Cd incorporated on the Na sublattice (Cd_Na) in triclinic Na2Ba2UO2S4 in P-1, #2 (25% Cd-doped) was studied in GGA-PBEsol, where its total spin magnetic moment of the cell equals 1 μ_B and its largest local spin magnetic moment μ_spin equals 0.483 μ_B.

inverse Heusler Fe2CoSi(1 1 0) (thickness t = 3.9 Å) was studied in r²SCAN+rVV10, where its workfunction equals 4.8 eV.